Calculated properties

* monoclinic Cs5Au2Cl3 (space group P2/m, no. 10): r2SCAN+rVV10 E_form -1.52 eV per atom
* rhombohedral Ca2Pt3Zn (space group R-3m, no. 166): DFT-r2SCAN E_form -0.99 eV per atom